Relaxed structures from a DFT study of Zn at the Σ11 (113)[1-10] symmetric tilt grain boundary in fcc Al

They can include metastable forms and reference structures, such as a clean host or a free molecule. Learned potentials proposed many of the starting structures, and made any amorphous part.

A slab (153 Al and 1 Zn atoms), relaxed in r2SCAN with the first 21 atoms held:
154
Lattice="9.8863 4.6841 0 0 9.3683 0 0 0 38.39" pbc="T T F"
Al 2.116 4.889 18.475
Al 4.94 4.889 18.475
Al 7.765 4.889 18.475
Al 0.703 9.573 18.475
Al 3.528 9.573 18.475
Al 6.353 9.573 18.475
Al 9.177 9.573 18.475
Al 2.116 2.359 19.804
Al 4.94 2.359 19.804
Al 0.704 7.043 19.804
Al 3.528 7.043 19.804
Al 6.353 7.043 19.804
Al 9.177 7.043 19.804
Al 7.765 11.727 19.804
Al 2.116 4.893 21.148
Al 4.94 4.893 21.148
Al 7.765 4.893 21.148
Al 0.703 9.577 21.148
Al 3.528 9.577 21.148
Al 6.353 9.577 21.148
Al 9.177 9.577 21.148
Al 2.136 2.287 6.495
Al 3.53 6.918 6.495
Al 0.705 6.965 6.48
Al 6.356 6.966 6.479
Al 9.198 6.969 6.484
Al 4.923 11.657 6.496
Al 7.747 11.652 6.485
Al 0.725 4.427 7.558
Zn 3.529 4.4 7.582
Al 6.337 4.427 7.558
Al 9.178 4.42 7.551
Al 2.123 9.098 7.557
Al 4.939 9.099 7.557
Al 7.771 9.103 7.552
Al 0.71 1.875 8.878
Al 3.531 1.877 8.891
Al 2.123 6.553 8.876
Al 4.936 6.552 8.877
Al 7.766 6.561 8.872
Al 6.35 11.245 8.878
Al 9.181 11.246 8.873
Al 2.127 4.026 10.028
Al 4.949 4.026 10.026
Al 7.771 4.029 10.016
Al 0.714 8.713 10.018
Al 3.538 8.71 10.021
Al 6.362 8.712 10.018
Al 9.191 8.712 10.018
Al 2.123 1.474 11.278
Al 0.711 6.158 11.272
Al 3.535 6.158 11.274
Al 6.36 6.159 11.27
Al 9.185 6.16 11.27
Al 4.947 10.842 11.279
Al 7.772 10.844 11.272
Al 0.708 3.613 12.461
Al 3.533 3.612 12.466
Al 6.357 3.612 12.462
Al 2.12 8.296 12.461
Al 4.945 8.295 12.461
Al 7.771 8.297 12.46
Al 9.182 12.981 12.46
Al 0.705 1.049 13.686
Al 2.117 5.733 13.686
Al 4.944 5.733 13.687
Al 7.768 5.733 13.684
Al 3.53 10.415 13.687
Al 6.356 10.417 13.686
Al 9.18 10.418 13.684
Al 2.113 3.173 14.893
Al 4.939 3.173 14.894
Al 0.7 7.857 14.893
Al 3.525 7.856 14.892
Al 6.351 7.857 14.892
Al 9.175 7.857 14.892
Al 7.763 12.541 14.892
Al 0.7 5.308 16.088
Al 3.525 5.308 16.089
Al 6.349 5.309 16.089
Al 9.174 5.309 16.088
Al 2.112 9.992 16.089
Al 4.938 9.992 16.089
Al 7.763 9.992 16.088
Al 0.7 2.752 17.33
Al 3.525 2.752 17.33
Al 2.113 7.437 17.33
Al 4.938 7.437 17.33
Al 7.762 7.437 17.328
Al 6.35 12.121 17.33
Al 9.175 12.121 17.329
Al 0.705 2.756 22.276
Al 3.53 2.756 22.276
Al 2.117 7.44 22.277
Al 4.942 7.44 22.276
Al 7.767 7.44 22.277
Al 6.354 12.124 22.277
Al 9.179 12.124 22.277
Al 0.706 5.319 23.537
Al 3.531 5.319 23.538
Al 6.356 5.319 23.538
Al 9.18 5.319 23.537
Al 2.119 10.003 23.537
Al 4.943 10.003 23.537
Al 7.768 10.003 23.537
Al 2.127 3.189 24.704
Al 4.951 3.189 24.705
Al 0.714 7.873 24.705
Al 3.539 7.874 24.705
Al 6.363 7.874 24.705
Al 9.188 7.873 24.705
Al 7.775 12.557 24.704
Al 0.72 1.073 25.956
Al 2.132 5.758 25.956
Al 4.957 5.758 25.956
Al 7.782 5.758 25.956
Al 3.545 10.442 25.956
Al 6.369 10.442 25.956
Al 9.194 10.442 25.956
Al 0.724 3.623 27.129
Al 3.549 3.623 27.129
Al 6.373 3.623 27.129
Al 2.136 8.307 27.129
Al 4.961 8.307 27.129
Al 7.785 8.307 27.129
Al 9.198 12.991 27.129
Al 2.144 1.493 28.392
Al 0.732 6.178 28.392
Al 3.557 6.177 28.392
Al 6.381 6.178 28.392
Al 9.206 6.178 28.392
Al 4.969 10.861 28.392
Al 7.793 10.862 28.392
Al 2.141 4.026 29.531
Al 4.966 4.026 29.531
Al 7.791 4.027 29.531
Al 0.729 8.711 29.532
Al 3.554 8.711 29.531
Al 6.379 8.711 29.532
Al 9.203 8.711 29.531
Al 0.731 1.885 30.856
Al 3.556 1.884 30.857
Al 2.143 6.569 30.856
Al 4.968 6.569 30.857
Al 7.793 6.569 30.857
Al 6.38 11.253 30.856
Al 9.205 11.254 30.856
Al 0.732 4.427 31.93
Al 3.557 4.427 31.929
Al 6.382 4.428 31.93
Al 9.207 4.428 31.93
Al 2.145 9.111 31.93
Al 4.97 9.111 31.93
Al 7.795 9.111 31.931

A slab (154 Al and 1 Zn atoms), relaxed in r2SCAN with the first 21 atoms held:
155
Lattice="9.8863 4.6841 0 0 9.3683 0 0 0 38.39" pbc="T T F"
Al 2.116 4.889 18.475
Al 4.94 4.889 18.475
Al 7.765 4.889 18.475
Al 0.703 9.573 18.475
Al 3.528 9.573 18.475
Al 6.353 9.573 18.475
Al 9.177 9.573 18.475
Al 2.116 2.359 19.804
Al 4.94 2.359 19.804
Al 0.704 7.043 19.804
Al 3.528 7.043 19.804
Al 6.353 7.043 19.804
Al 9.177 7.043 19.804
Al 7.765 11.727 19.804
Al 2.116 4.893 21.148
Al 4.94 4.893 21.148
Al 7.765 4.893 21.148
Al 0.703 9.577 21.148
Al 3.528 9.577 21.148
Al 6.353 9.577 21.148
Al 9.177 9.577 21.148
Zn 0.712 9.677 5.639
Al 0.711 7.085 6.37
Al 2.195 2.277 6.457
Al 3.554 6.957 6.473
Al 6.338 6.956 6.487
Al 9.112 6.958 6.456
Al 4.969 11.642 6.487
Al 7.755 11.642 6.473
Al 0.713 4.425 7.478
Al 3.541 4.422 7.548
Al 7.77 9.105 7.547
Al 6.334 4.414 7.572
Al 4.977 9.098 7.575
Al 9.094 4.398 7.671
Al 2.217 9.083 7.67
Al 0.711 1.866 8.834
Al 2.11 6.55 8.831
Al 9.197 11.235 8.832
Al 3.551 1.88 8.886
Al 4.943 6.555 8.883
Al 7.756 6.561 8.885
Al 6.364 11.239 8.882
Al 2.124 4.019 9.996
Al 4.951 4.028 10.032
Al 0.717 8.707 10.039
Al 6.371 8.712 10.033
Al 9.196 8.703 9.994
Al 7.76 4.018 10.062
Al 3.56 8.701 10.062
Al 2.122 1.473 11.271
Al 0.711 6.15 11.252
Al 3.529 6.147 11.268
Al 6.358 6.156 11.283
Al 9.185 6.157 11.269
Al 4.95 10.84 11.283
Al 7.781 10.833 11.269
Al 0.71 3.603 12.453
Al 3.53 3.608 12.464
Al 6.353 3.604 12.477
Al 2.121 8.289 12.469
Al 4.952 8.289 12.477
Al 7.774 8.29 12.463
Al 9.185 12.97 12.469
Al 0.706 1.046 13.684
Al 2.116 5.728 13.678
Al 4.941 5.729 13.687
Al 7.77 5.729 13.684
Al 3.527 10.412 13.684
Al 6.359 10.411 13.688
Al 9.183 10.412 13.677
Al 2.115 3.174 14.892
Al 4.937 3.17 14.895
Al 0.702 7.851 14.896
Al 3.527 7.854 14.895
Al 6.354 7.854 14.895
Al 9.177 7.857 14.891
Al 7.764 12.539 14.897
Al 0.7 5.307 16.086
Al 3.524 5.308 16.089
Al 6.349 5.307 16.091
Al 9.175 5.308 16.088
Al 2.112 9.991 16.087
Al 4.938 9.991 16.09
Al 7.764 9.991 16.09
Al 0.702 2.752 17.329
Al 3.528 2.753 17.331
Al 2.115 7.438 17.332
Al 4.938 7.437 17.331
Al 7.763 7.436 17.329
Al 6.351 12.121 17.332
Al 9.177 12.123 17.331
Al 0.704 2.756 22.276
Al 3.529 2.756 22.277
Al 2.117 7.439 22.276
Al 4.942 7.439 22.275
Al 7.766 7.439 22.277
Al 6.353 12.124 22.276
Al 9.178 12.123 22.277
Al 0.706 5.318 23.538
Al 3.532 5.317 23.538
Al 6.355 5.318 23.537
Al 9.18 5.318 23.537
Al 2.119 10.002 23.537
Al 4.943 10.002 23.537
Al 7.767 10.003 23.537
Al 2.126 3.188 24.704
Al 4.95 3.188 24.704
Al 0.713 7.873 24.703
Al 3.538 7.873 24.703
Al 6.362 7.871 24.704
Al 9.187 7.872 24.703
Al 7.775 12.557 24.704
Al 0.72 1.073 25.954
Al 2.133 5.756 25.956
Al 4.957 5.755 25.955
Al 7.782 5.756 25.955
Al 3.544 10.44 25.955
Al 6.369 10.44 25.955
Al 9.194 10.441 25.955
Al 0.724 3.62 27.128
Al 3.547 3.619 27.128
Al 6.372 3.62 27.128
Al 2.136 8.304 27.128
Al 4.96 8.302 27.128
Al 7.784 8.303 27.128
Al 9.197 12.987 27.127
Al 2.143 1.489 28.392
Al 0.731 6.174 28.392
Al 3.556 6.173 28.392
Al 6.38 6.172 28.391
Al 9.205 6.173 28.39
Al 4.967 10.857 28.391
Al 7.793 10.857 28.391
Al 2.14 4.02 29.529
Al 4.965 4.021 29.53
Al 7.79 4.02 29.529
Al 0.728 8.705 29.53
Al 3.553 8.705 29.531
Al 6.377 8.704 29.53
Al 9.202 8.705 29.529
Al 0.73 1.878 30.857
Al 3.554 1.878 30.857
Al 2.141 6.563 30.856
Al 4.968 6.562 30.857
Al 7.792 6.562 30.855
Al 6.379 11.245 30.856
Al 9.203 11.246 30.857
Al 0.731 4.419 31.928
Al 3.555 4.419 31.927
Al 6.382 4.419 31.928
Al 9.206 4.418 31.929
Al 2.145 9.104 31.93
Al 4.967 9.102 31.931
Al 7.793 9.102 31.928
